Simulation summary

crystal, symmetry, functional, mean electron effective mass [m_e]
PtH14C10O4, P-1, r2SCAN+rVV10, 3.60
CsNaMnBr4, P21/m, r2SCAN+U+rVV10, 0.44
PdGeSbO6, C2/c, DFT-r2SCAN, 1.10
RbCe2Cl6, C2/c, r2SCAN+U, 30.00
Tl2Rh2SnS6, P-31m, DFT-r2SCAN, 0.36
YAtCl2, C2/m, r2SCAN+rVV10, 0.95
Tl3Dy3HfS8, R-3m, r2SCAN+rVV10, 0.61
Ba4InTaO8, Cmmm, DFT-r2SCAN, 0.58
praseodymium oxyiodide, P4/nmm, r2SCAN+rVV10, 1.20
Li4V5O10, P1, r2SCAN+U, 13.00
K3PdRh3O8, R-3m, DFT-r2SCAN, 2.00
KCaSmBr6, P-31c, r2SCAN+rVV10, 4.50
K2Li2ZrS4, C2/m, DFT-r2SCAN, 0.65
CuZn2AlTe4, I-42m, r2SCAN+rVV10, 0.15
Sr2Co2O5, P4/mmm, r2SCAN+U, 0.79
Sr4Ir6O19, I23, DFT-HSE06, 0.96